Computed values

mBEEF run on V₂MnRu₃ (space group P4/mmm) (remark: not the ground state) finished: net spin moment = 0.80 μ_B/atom
LAK run on Pb₂FeSbO₆ (space group Fm-3m) (remark: not the ground state) finished: net spin moment = 0.50 μ_B/atom
DFT-PBEsol run on NaErTe₂ (space group R-3m) finished: net spin moment = 0.70 μ_B/atom
rSCAN run on Mn2SeTe (space group Pmmn), on the lattice of Cd2SeTe finished: net spin moment = 2.50 μ_B/atom